BeTe (F-43m), -0.8% biaxial strain in the (111) plane by CHGNet 0.3.0+D3(BJ) (machine-learned potential) -> total energy per atom referenced to zero strain 1.418 meV atom⁻¹, avg. in-plane stress (+ = tension) -1.160 GPa